DFT results

GGA-PBEsol run on Ti3Ta2NbRu6 intermetallic [P4mm], neutral titanium monovacancy (V(Ti)) (site 1 of 3), pure-element reservoirs, 24-atom supercell finished: formation energy = 2.32 eV
vdW-DF-C09 run on SbTeCl [P3m1], neutral chlorine monovacancy (V(Cl)), pure-element reservoirs, 27-atom supercell (remark: doubtful: it includes the strain energy of another functional's geometry) finished: formation energy = 2.50 eV
HSE06 hybrid DFT run on TaNb7P8 [Amm2], neutral Nb vacancy (site 3 of 5), 32-atom cell, from the pure elements (remark: doubtful: it includes the strain energy of another functional's geometry) finished: formation energy = 5.19 eV
DFT-LDA run on calcium nitride chloride [P63/mmc], neutral chlorine-on-nitrogen antisite (Cl(N)), pure-element reservoirs, 32-atom supercell (remark: doubtful: it includes the strain energy of another functional's geometry) finished: formation energy = 0.99 eV